{"compound": "clean Si-Co-Si trilayer-terminated CoSi2(111)", "system": "Si atom (in SiH3; bonded to 3 H, and to Co of the surface) of reacted Si2H6 (split into SiH3 (on Co) and SiH3 (on Co and Si)), 0.91 nm⁻² coverage", "method": "r²SCAN+rVV10", "remark": "other products may be lower", "shortest Si–H bond [Å]": 1.50, "longest Si-H bond distance [Å]": 1.51, "distance from adsorbate Si to the bonded surface Co atom [Å]": 2.35, "Δz above the uppermost heavy atom of the adsorbate-free surface [Å]": 1.8}
{"compound": "β-Si3N4(0001) with 6.0 NH2 and 6.0 NH per nm²", "system": "Si atom (in SiH2; bonded to 2 H, and to N of the surface) of the adsorbed product of the step N-SiH3* + H → N-SiH2* + H2 (earlier: SiH3(NiPr2) binds at N-H and loses NiPr2 as HNiPr2), coverage 0.67 per nm²", "method": "r²SCAN+rVV10", "remark": "the product may have lower forms", "shortest Si–H bond [Å]": 1.49, "longest Si-H bond distance [Å]": 1.50, "distance from adsorbate Si to the bonded surface N atom [Å]": 1.71, "Δz above the uppermost heavy atom of the adsorbate-free surface [Å]": 1.5}
{"compound": "bare a-InGaZnO4 surface", "system": "Si atom (in C2H8NSi; bonded to 2 H and N, and to O of the surface) of reacted SiH3(NMe2) (split into C2H8NSi (on O and Zn) and H (on Ga)), 0.86 nm⁻² coverage", "method": "r²SCAN+rVV10", "remark": "one small patch, and a learned potential made the glass; other products may be lower", "shortest Si–H bond [Å]": 1.48, "longest Si-H bond distance [Å]": 1.49, "d_Si-N [Å]": 1.82, "distance from adsorbate Si to the bonded surface O atom [Å]": 1.60, "Δz above the uppermost heavy atom of the adsorbate-free surface [Å]": 1.2}
{"compound": "dried a-SiO2 with strained, exposed Si atoms and 1.4 free OH groups per nm²", "system": "Si atom (bonded to 3 H and N; one of 3 alike) of intact adsorbed trisilylamine, 0.69 nm⁻² coverage", "method": "r²SCAN+rVV10", "remark": "one small patch, and a learned potential made the glass; the surface is metastable, as it has a lower form; at best metastable, as a reacted form is lower", "shortest Si–H bond [Å]": 1.47, "longest Si-H bond distance [Å]": 1.48, "d_Si-N [Å]": 1.82, "Δz above the uppermost heavy atom of the adsorbate-free surface [Å]": 0.3}
{"compound": "clean (110) surface of molybdenum", "system": "Si atom (in SiH2; bonded to 2 H, and to 4 Mo of the surface) of the adsorbed product of the step SiH2Cl* → SiH2* + Cl* (earlier: SiH2Cl2 dissociates at its bond to Cl), 0.89 nm⁻² coverage", "method": "r²SCAN+rVV10", "remark": "the product may have lower forms", "shortest Si–H bond [Å]": 1.49, "longest Si-H bond distance [Å]": 1.71, "length of the shortest bond from silicon to surface molybdenum [Å]": 2.47, "longest adsorbate–surface Si–Mo bond [Å]": 2.91, "Δz above the uppermost heavy atom of the adsorbate-free surface [Å]": 1.9}
{"compound": "am-Al2O3 with a surface F concentration of 7.2 at./nm²", "system": "Si atom (bonded to 3 H and N; one of 3 alike) of intact adsorbed trisilylamine, 0.90 nm⁻² coverage", "method": "r²SCAN+rVV10", "remark": "one small patch, and a learned potential made the glass; the surface is metastable, as it has a lower form", "shortest Si–H bond [Å]": 1.47, "longest Si-H bond distance [Å]": 1.48, "d_Si-N [Å]": 1.81, "Δz above the uppermost heavy atom of the adsorbate-free surface [Å]": 0.7}
{"compound": "bare monoclinic HfO2(-111)", "system": "Si atom (in SiH3; bonded to 3 H, and to O of the surface) of reacted Si2H6 (split into SiH3 (on O) and SiH3 (on Hf)), coverage 0.76 per nm²", "method": "r²SCAN+rVV10", "remark": "other products may be lower", "shortest Si–H bond [Å]": 1.48, "longest Si-H bond distance [Å]": 1.53, "distance from adsorbate Si to the bonded surface O atom [Å]": 1.63, "Δz above the uppermost heavy atom of the adsorbate-free surface [Å]": 1.6}
{"compound": "clean (111) surface of copper", "system": "Si atom (in ClH2Si; bonded to 2 H and Cl, and to 3 Cu of the surface) of reacted SiH3Cl (split into ClH2Si (on Cu) and H (on Cu)), 1.14 nm⁻² coverage", "method": "r²SCAN+rVV10", "remark": "other products may be lower", "shortest Si–H bond [Å]": 1.48, "longest Si-H bond distance [Å]": 1.60, "d_Si-Cl [Å]": 2.12, "length of the shortest bond from silicon to surface copper [Å]": 2.27, "longest adsorbate–surface Si–Cu bond [Å]": 2.76, "Δz above the uppermost heavy atom of the adsorbate-free surface [Å]": 1.9}
{"compound": "H–Si(100)(2×1) with one Si–H bond per dimer atom", "system": "surface Si atom (bonded to 2 H and 2 Si; 0.1 Å above the adsorbate-free surface's top heavy atom) beside reacted SF6 (split into F4S (with no bond to the surface) and 2 × F (on Si)), 0.85 nm⁻² coverage", "method": "r²SCAN+rVV10", "remark": "other products may be lower", "shortest Si–H bond [Å]": 1.48, "longest Si-H bond distance [Å]": 1.49, "length of the Si–Si bond [Å]": 2.35}